Within HSE06 hybrid DFT, substitutional nickel on the cobalt site in delafossite CoO2Pt (doped with 14.3% nickel) is found to have an average DOS within approximately ±0.4 eV of the Fermi level of 0.094 states/eV per atom, a spin polarization near the Fermi level of 3.18 %, a total spin magnetic moment of the cell of 2.02 Bohr magnetons and a highest spin moment of any atom of 1.684 Bohr magnetons.

The (11-20) facet of rhombohedral AgCo2Cu (R3m, no. 160) (3.9 Å thick) was studied in PBEsol+DMFT, where its largest lasting magnetic moment of any d shell in the paramagnetic regime equals 1.509 Bohr magnetons, its maximum instantaneous local moment of a d shell equals 1.837 Bohr magnetons and its effective mass enhancement equals 4.361.

Within GGA-PBEsol, a neutral Ba vacancy (site 3 of 3) in Ba3MgTaNbO9 (P3m1) (30-atom cell) (remark: doubtful: the moment doesn't fit the electron count, so bands are partly filled on this k-mesh) is found to have a total spin magnetic moment of the cell of 0.865 Bohr magnetons and a highest spin moment of any atom of 0.269 Bohr magnetons.

Within r2SCAN meta-GGA, a neutral Sn vacancy in La5Sn2O12 (C2/m) (38-atom cell, from the pure elements) (remark: doubtful: it includes the strain energy of another functional's geometry) is found to have an E_f of 10.49 eV.

Within rVV10, substitutional antimony on the selenium site (site 4 of 6) in trigonal S4Se6Sn4Zr (P3m1, no. 156) (on 1 of 18 sublattice sites) is found to have a ΔE_sub of 1.37 eV.

Within PET-OMat-S (machine-learned potential), the (110) facet of tetragonal Fe2Mn2Ni3Pd (P4/mmm, no. 123) (9.3 Å thick) is found to have a specific surface energy of 1.94 J/m^2.

The (010) facet of orthorhombic GeO4Rh (Cmmm, no. 65) (12.6 Å thick) was studied in r2SCAN meta-GGA, where its nearest-neighbor distance averaged over all atoms equals 1.886 Å, its film thickness t from the outermost nuclear positions equals 11.95 Å and its min. internuclear distance equals 1.829 Å.

The (010) facet of monoclinic Sc6Se5Si (C2/m, no. 12) (5.7 Å thick) was studied in r2SCAN meta-GGA, where its nearest-neighbor distance averaged over all atoms equals 2.628 Å, its film thickness t from the outermost nuclear positions equals 4.014 Å and its min. internuclear distance equals 2.515 Å.